Compound, System, Functional, Remark, Energy of the transition state relative to the neutral site alone and HCl in the gas [eV]
ordinary near-interface As–As bond in Al2O3/In0.5Ga0.5As(001) (As-terminated substrate), "1.2 Å into the In0.5Ga0.5As from interface 1, the upper As-terminated (001) face of In0.5Ga0.5As against Al2O3, total charge 0, reaction: among the atoms of As-As + HCl, a step that breaks As-As and As-H and forms As-As and As-H", RPBE, one path at one site in one model; a more direct path may be much lower; not checked against measurements, 1.61